Simulation summary

LDA run on CoAl₇ in Pmmm, (001) biaxial strain, ε = +1.5% finished: V/N = 14.5 Å^3/atom
PBE+D3(BJ) run on W₃VS₈ in P6̄m2 finished: E_f = -0.97 eV/atom
GGA-PBEsol run on Pb₄Ge₃Sn in P3m1 finished: DOS within ~0.2 eV of E_F = 0.294 states/eV per atom
GGA-PBE run on TaNbO₅ in Pm, -2.25% [100] uniaxial strain, lateral dimensions fixed finished: strain energy = 8.158 meV per atom, tension-positive uniaxial stress = -7.965 GPa
HSE06@PBE run on CaMgF₂I₂ in R3̄m finished: computed minimum direct band gap = 4.613 eV
GGA-PBEsol run on Pt2GeSi in Pm, at 2 GPa finished: V/N = 15.4 Å^3/atom
LDA run on Mg₃Zn₅O₈ in Pm, uniaxial strain ∥ [001]: +1% finished: length of lattice vector a = 7.526 Å, lattice parameter b = 3.213 Å, unit cell dimension c = 7.630 Å, density = 4.768 g/cc, mean nearest-neighbor separation = 1.950 Å, smallest first-neighbour distance of oxygen = 1.940 Å
PET-OMAD-S+D3(BJ) (machine-learned potential) run on MgZn₃Sn₂Si₂N₈ in C2, uniaxial strain ∥ [100]: -1.2% finished: strain energy = 1.029 meV per atom, tension-positive uniaxial stress = -2.384 GPa
GGA-PBEsol run on Cu₂AuAl in Fm3̄m, at 2.5 GPa finished: minimum optical phonon frequency ω_min at the Γ point (imaginary modes negative) = 161.9 cm-1
PET-OMAD-S (machine-learned potential) run on ZrSi₅C₆ in R3 finished: E_f = -0.14 eV/atom
GGA-PBEsol run on alpha-aluminium hydride (remark: without LO-TO splitting) finished: highest-frequency Γ mode without LO–TO splitting = 1935 cm-1
PET-MAD-S 1.6 (machine-learned potential) run on Ir₄InAlB₄ in C2/m (remark: doubtful: it relaxed to a cell whose proportions differ from the given one's by over 8%) finished: minimum optical phonon frequency ω_min at the Γ point (imaginary modes negative) = 74.82 cm-1
GGA-PBEsol run on scandium orthoaluminate (ScAlO₃) in R32 (remark: doubtful) finished: average electron effective mass = 1.81 m0
GGA-PBE run on Ga₄P₂AsSb in Pm finished: ⟨d_NN⟩ (Ga site, 4-fold coordination) = 2.493 Å
GGA-PBEsol run on In3Sb in Pmm2, -1.2% biaxial strain in the (100) plane finished: mean in-plane stress σ_∥ (positive = tensile) = -1.073 GPa
LDA run on Zr2S3Se in P3m1 finished: V/N = 21.8 Å^3/atom